According to r²SCAN, a disordered solid solution of BaNb0.25Ti0.75O3 (Pm-3m) has a formation energy of -3.35 eV/atom.